According to DFT (r2SCAN), NiHfSi₂(1 0 0) surface (space group Pmn2₁) (t_film = 5.7 Å) has a workfunction of 4.27 eV.
According to PBE+D4, the (100) surface of InAl2PAs2 (space group Imm2) (8.2 Å film) has a theoretical smallest direct gap of 1.647 eV.